First-principles data

Ir(hfac)(CO)2 adsorbed on Ir(111) precovered with 7.4 Si per nm², 1.61 nm² cell, hfac: hexafluoroacetylacetonate
functional: rev-vdW-DF2
remark: the surface itself rearranges
shortest Ir–Si bond length between adsorbate and surface: 2.34 Å
shortest C–Si bond length between adsorbate and surface: 1.93 Å
shortest O–Si bond length between adsorbate and surface: 1.64 Å
longest Ir–C bond in the adsorbed species: 2.14 Å
longest C–O bond in the adsorbed species: 1.44 Å
intra-adsorbate Ir–O bond length: 1.99 Å